First-principles data

Within r2SCAN on r2SCAN+rVV10 geometries, a bare monoclinic-phase HfO$_2$ (001) substrate (remark: the surface is metastable, as it has a lower form) is found to have an ε$_∞$,zz at the centre of a thin slab (z along the slab normal) of 4.2.
Within r2SCAN on r2SCAN+rVV10 geometries, am-SiO$_2$ with a surface concentration of 4.1 Si-CH$_3$ moieties per nm² (remark: one small patch, and a learned potential made the glass) is found to have an ε$_∞$,zz at the centre of a thin slab (z along the slab normal) of 2.3.
amorphous Al$_2$O$_3$ with 7.2 OH groups/nm² was studied in r2SCAN on r2SCAN+rVV10 geometries (remark: one small patch, and a learned potential made the glass; the surface is metastable, as it has a lower form), where its ε$_∞$,zz at the centre of a thin slab (z along the slab normal) equals 2.8.
F/AlN(0001) at θ = 0.75 F per surface Al was studied in r2SCAN on r2SCAN+rVV10 geometries (remark: the slab has an unscreened polarization field), where its ε$_∞$,zz at the centre of a thin slab (z along the slab normal) equals 4.3.